PBEsol predicts that Al_N in the TiN(001)/m-ZrO2(010)/TiN(001) stack (2.4 Å off the electrode's outermost plane at interface 1, site: 5 Ti, 9.2×10¹³ per cm²) (remark: one site in one model; the defect moves or rebonds away from this site; includes another atom's leaving its site; includes a wider rearrangement of the stack; the oxide holds a little charge at the Fermi level; only its sign was checked against measurements) has a Δφbn (positive if EWF rises) of -0.10 eV.
LAK predicts that F on N's site in a stack of monoclinic HfO2(010) between TiN(001) electrodes with 3.7 more O per nm² (electrode termination layer at interface 1, number of Ti neighbours = 5, sheet density 9.4×10¹³/cm²) (remark: one site in one model; only its sign was checked against measurements) has a Δφbn (positive if EWF rises) of 0.00 eV.
PBEsol gives interstitial O in a stack of orthorhombic Hf0.5Zr0.5O2 between TiN(111) electrodes with 5.6 more O per nm² (in the electrode, 2.6 Å from interface 1, 6.3×10¹³ cm⁻²) (remark: one site in one model; the oxide holds a little charge at the Fermi level; only its sign was checked against measurements) a Δφbn (positive if EWF rises) of 0.02 eV.
LAK predicts that oxygen interstitial in a TaN(001)/amorphous HfO2/TaN(001) sandwich with 4.8 additional oxygen atoms per nm² (1.9 Å from the outermost atomic plane of the electrode at interface 2, 8.0×10¹³ cm⁻²) (remark: one site in one model; includes a wider rearrangement of the stack; only its sign was checked against measurements) has a Δφbn (positive if EWF rises) of 0.14 eV.